Compound & Space group & Theory & Average distance d_avg from F to the 4 nearest atoms [angstrom] \\
\hline
Pb2Ti4O9F2 & C2/m & r²SCAN & 2.463 \\